Simulation summary

| Formula | Symmetry | Case | Theory | Remark | Result |
|---|---|---|---|---|---|
| low-density a-InGaZnO₄ (ρ = 4.75 g/cm³) | - | In atom (bonded to 6 O; 3.78 Å from the defect) at an O vacancy holding one H (charge +1; as H on metal; the missing O was bonded to 2 Ga and 1 Zn; nearest metals Ga at 1.7 Å, Ga at 1.9 Å, Zn at 2.3 Å, Ga at 3.6 Å and In at 3.8 Å) | HSE06 on r2SCAN geometries | such values missed their lab check, which had only other elements; a learned potential made the glass | ¹¹⁵In quadrupolar coupling constant C_Q -94 MHz |
| a-SiO₂ with Si-CH₃ species at an areal density of 4.1 nm⁻² | - | etch step (*O)3Si(CH3) + HF(g) + H2O(g) → (*O)3SiF + CH4(g) + H2O(g) (HF replacing CH3, with H2O as the proton's relay), scission of the 1.84 Å bond at the Si with starting bonds Si-O 1.61, 1.64, 1.66 Å and Si-C 1.84 Å, in-plane cell area 1.45 nm² | HSE06-D3(BJ)//r2SCAN+rVV10 with a CCSD(T) cluster correction | r2SCAN+rVV10 missed its lab check on barriers; a lower path may exist; may include the release of crowding strain; one patch of a glass that a learned potential made; one site of one small amorphous model | E_act (adsorbed reactants → TS) 2.69 eV; TS energy relative to isolated reactants 1.85 eV; reverse activation energy relative to the adsorbed products 4.00 eV |
| O(2×2)/Ru(0001) surface with hcp-site O at 1/4 ML coverage | - | C atom (bonded to H and 2 N; C-N 1.32 to 1.33 Å) of intact adsorbed 1,2,4-triazole, surface concentration Γ = 0.99 nm⁻² | PBEsol ΔSCF on r2SCAN+rVV10 geometries | not checked against measurements | core-level C 1s binding-energy shift (relative to C bonded to H and 2 N in gaseous triazole, 1.32 and 1.34 Å from its heavy neighbours, after adding the adsorbate-free surface's work function) -1.40 eV |
| molybdenum (Mo) | Im3̄m | Si_Mo at the unstable stacking fault along the 1/2[11̄1] slip path on (110) | RPBE on r2SCAN geometries | not checked against measurements | E_seg at the site nearest the fault plane, negative for binding -0.591 eV |